| Compound | Space group | Theory | G-modulus [GPa] | Young's modulus [GPa] |
|---|---|---|---|---|
| Ni3Sb2Se | Cmcm, no. 63 | r2SCAN+rVV10 | 50 | 133 |
| Rh2Bi | P63/mmc | r2SCAN+rVV10 | 34 | 95 |
| AlFeLi2O4 | P2/m, no. 10 | r2SCAN+U | 94 | 230 |
| Ag2LiSbSeS3 | Cm, no. 8 | r2SCAN+rVV10 | 11 | 30 |
| SrS2 | Pa-3, no. 205 | r2SCAN+rVV10 | 10 | 28 |
| Rh3SrO6 | C2/m, no. 12 | DFT-r2SCAN | 52 | 135 |
| ScAs5O14 | P21 | DFT-r2SCAN | 30 | 76 |
| Ni4ScThLa2 | Pm, no. 6 | DFT-r2SCAN | 19 | 54 |